Computed values

At the r2SCAN+rVV10 level, P-3m1 MgCl2(0001) on P21/m HfS3(001) shows a work of separation of 0.213 J/m², a shortest distance across of 3.48 Å and an interface dipole of 0.00894 eV.